Q: What does DFT-PBEsol give for a 2D form of Mo2TeSSe2?
A: The electron band mass is 1.05 mₑ.

Q: What does DFT (LDA) give for ordered InSe0.5S0.5 [P3m1, trigonal] (remark: doubtful: the gap is so narrow that the bands may be inverted)?
A: The electron band mass is 0.06 mₑ.

Q: What does GLLB-SC give for a 2D form of ordered WS0.5Se1.5 [P2_1/m, monoclinic] (thickness 1 layer)?
A: The electron band mass is 0.40 mₑ.

Task: estimate the mBJ result for Ge2PbSiN4O2 [P1].
Answer: electron band mass 0.65 mₑ

Task: estimate the DFT (LDA) result for a 2D form of beta-hafnium nitride iodide (2L).
Answer: electron band mass 0.74 mₑ

Task: estimate the DFT (r2SCAN) result for ordered Sn0.5Si0.5O2 [Pc, monoclinic].
Answer: electron band mass 0.62 mₑ

Q: What does DFT-PBE give for SrCaBr3Cl [R3m, rhombohedral]?
A: The electron band mass is 0.33 mₑ.

Task: estimate the r²SCAN+D3(BJ) result for a 2D form of β-gallium selenide [P6_3/mmc, hexagonal] (thickness 1 layer).
Answer: electron band mass 0.17 mₑ

Task: estimate the r²SCAN+rVV10 result for Be3ZnSTe3 [R3m] (remark: doubtful).
Answer: electron band mass 0.32 mₑ

Task: estimate the DFT-PBEsol result for Al2Ga4P3As3 [P1, triclinic] (remark: doubtful).
Answer: electron band mass 0.35 mₑ

Task: estimate the PBE+D3(BJ) result for a 2D form of GaTe (gallium telluride) [R3m, rhombohedral] (thickness 1 layer).
Answer: electron band mass 0.28 mₑ

Q: What does DFT-PBE give for Ga2Al4SbPAs4 [C222, orthorhombic]?
A: The electron band mass is 0.10 mₑ.

Q: What does DFT (LDA) give for a 2D form of PtS2 (platinum disulfide) [P-3m1, trigonal] (4L)?
A: The electron band mass is 0.35 mₑ.

Q: What does GLLB-SC give for SnPb2Mg3Se6 [C2/m] (remark: doubtful)?
A: The electron band mass is 0.29 mₑ.

Q: What does DFT (LDA) give for SbAsTa2O8 [P1]?
A: The electron band mass is 1.54 mₑ.

Q: What does DFT-PBEsol give for Ag2Al2SeS3 [C2, monoclinic]?
A: The electron band mass is 0.18 mₑ.

Q: What does PBEsol+U give for TiGeSi2O8 [C2, monoclinic] (remark: doubtful)?
A: The electron band mass is 1.00 mₑ.

Task: estimate the r²SCAN+rVV10 result for YInV2O8 [I-4] (remark: doubtful).
Answer: electron band mass 2.27 mₑ

Task: estimate the DFT-PBEsol result for ScCu3In2O6 [C2/m, monoclinic].
Answer: electron band mass 0.62 mₑ

Task: estimate the DFT (LDA) result for ordered Cd0.8Zn0.2Te [Imm2, orthorhombic].
Answer: electron band mass 0.04 mₑ

Q: What does PBE+D3(BJ) give for BiSbS3 [P21/m]?
A: The electron band mass is 0.21 mₑ.

Task: estimate the DFT (LDA) result for a 2D form of ordered AlSe0.5S0.5 [P6_3mc, hexagonal] (thickness 1 layer).
Answer: electron band mass 0.52 mₑ

Q: What does DFT (r2SCAN) give for Pb6CdHgSe2Te6 [Imm2, orthorhombic] (remark: doubtful: the gap is so narrow that the bands may be inverted)?
A: The electron band mass is 0.20 mₑ.

Task: estimate the rev-vdW-DF2 result for a 2D form of rhombohedral indium monoselenide (2L).
Answer: electron band mass 0.15 mₑ